DFT results

| crystal | space group | system | method | remark | log₁₀ solubility of I (I/host atomic ratio) at 100 °C | log₁₀ solubility of I (I/host atomic ratio) at 400 °C | log₁₀ solubility of I (I/host atomic ratio) at 800 °C |
|---|---|---|---|---|---|---|---|
| trinickel aluminide (Ni3Al) | Pm-3m | iodine interstitial, I on the Al site with the host atom pushed off it, p(HI) = p(H2) = 1 bar, assuming no compound formation | RPBE on rescaled r2SCAN geometries | not checked against measurements; run without spin, though r2SCAN would give the crystal moments; the lowest interstitial has a host atom off its site, which may take a high barrier to reach; in the undisturbed crystal it would dissolve less, bind to vacancies much more strongly and perhaps move faster; the small cell strains the interstitial, raising its energy | -87.3 | -50.1 | -32.8 |